DFT results

formula	space group	system	method	total magnetic moment per atom [μ_B/atom]
PbSc2RuO6	R3, no. 146	ε_biax = +1% in the (0001) plane	HSE06	0.20